Calculated properties

(001) SnZnSbP surface [I2_12_12_1, orthorhombic]
functional: r²SCAN+rVV10
remark: may be polar
surface energy γ: 0.80 J m⁻²

(213) Sc2CaF8 surface [I-42m, tetragonal]
functional: r²SCAN
surface energy γ: 0.60 J m⁻²

(010) Tl4GeS4 surface [Cc, monoclinic]
functional: r²SCAN
surface energy γ: 0.16 J m⁻²

(023) GaHf4N2 surface [Cmcm, orthorhombic]
functional: r²SCAN
surface energy γ: 2.02 J m⁻²

(010) TiLa2N3 surface [C2/c, monoclinic]
functional: r²SCAN
surface energy γ: 0.91 J m⁻²

(001) Bi2O6S surface [C2/c, monoclinic]
functional: r²SCAN
surface energy γ: 0.44 J m⁻²

(21-30) Nb3Te4 surface [P6_3/m, hexagonal]
functional: r²SCAN
surface energy γ: 0.61 J m⁻²

(10-14) O3-ScNaO2 surface
functional: r²SCAN
surface energy γ: 0.88 J m⁻²